According to HSE06 (relaxed in HSE06) + transition-state theory with r²SCAN prefactors, hydrogen interstitial (H_i) in amorphous Ga-Zn oxide with Ga:Zn = 1:1 (realization no. 8 of the 162-atom cell) (remark: a learned potential made the glass; the activation energy is too high, to judge by measurements) has an Arrhenius Ea of defect diffusivity D, charge +1, 100–400 °C of 1.06 eV and a lg(D0 / cm² s⁻¹), charge state +1, Arrhenius fit over 100–400 °C of -1.8.

According to HSE06 (relaxed in HSE06) + transition-state theory with r²SCAN prefactors, an O vacancy in amorphous In-Ga oxide (In:Ga = 1:1) (180-atom sample no. 6) (remark: a learned potential made the glass; not checked against measurements) has an Arrhenius Ea of defect diffusivity D, charge +2, 100–400 °C of 1.43 eV and a lg(D0 / cm² s⁻¹), charge state +2, Arrhenius fit over 100–400 °C of -0.3.

According to DD-PBE0 + transition-state theory with r²SCAN prefactors, vacant O site in amorphous In–Zn oxide (In:Zn = 1:2) (realization no. 1 of the 156-atom cell) (remark: a learned potential made the glass; not checked against measurements) has an Arrhenius Ea of defect diffusivity D, charge +2, 100–400 °C of 1.38 eV and a lg(D0 / cm² s⁻¹), charge state +2, Arrhenius fit over 100–400 °C of -1.1.

According to HISS + transition-state theory with r²SCAN prefactors, hydrogen interstitial (H_i) in amorphous In-Ga oxide with In:Ga = 1:5 (realization no. 1 of the 180-atom cell) (remark: a learned potential made the glass; the activation energy is too high, to judge by measurements) has an Arrhenius Ea of defect diffusivity D, charge +1, 100–400 °C of 1.42 eV and a lg(D0 / cm² s⁻¹), charge state +1, Arrhenius fit over 100–400 °C of -1.5.